DFT results

DFT-PBE gives monoclinic Na2CO3 an electron effective mass of 0.61 m_e. DFT-PBEsol predicts that Zn6S2SeTe3 (Cm) has an electron effective mass of 0.11 m_e. GLLB-SC gives Ti2Pt2GeSi (R3m) ((11-20)-plane biaxial strain: +1%) (remark: doubtful: the pseudopotential, basis or grid may have caused an error) an electron effective mass of 0.55 m_e. DFT-PBE predicts that LaSnScTiO6 (F-43m) (remark: doubtful) has an electron effective mass of 0.97 m_e. DFT-PBE gives Cs3Rb2Cl5 (P4/mmm) an electron effective mass of 0.37 m_e. PBE+D3 predicts that ordered AlAs0.5Sb0.5 (P-4m2) has an electron effective mass of 0.13 m_e. DFT-PBE predicts that Li2BiSbF12 (P-1) has an electron effective mass of 2.00 m_e. rev-vdW-DF2 gives GaBS2 (P-6m2) an electron effective mass of 0.51 m_e.